When an O atom (bonded to 1 In and 3 Zn; 2.65 Å from the defect) at an O vacancy holding one H (charge -1; as H on metal; the missing O was bonded to 1 In and 3 Zn; nearest metals Zn at 1.7 Å, Zn at 1.9 Å, Zn at 2.6 Å, In at 3.1 Å and Ga at 3.3 Å) in amorphous InGaZnO4 (a-InGaZnO4) is calculated with DFT (r2SCAN) (remark: not checked against measurements; a learned potential made the glass; metals trap two of the electrons, and in HSE06 such forms are almost never as stable as charge +1; without the cell's charged background, about 0.2 eV higher per unit of positive charge; with the core hole its sign may differ), the initial-state O 1s binding-energy shift (relative to its element's mean in the defect-free film) is -0.06 eV and the initial-state O 1s binding-energy shift (relative to the same atom without the defect) is 0.43 eV.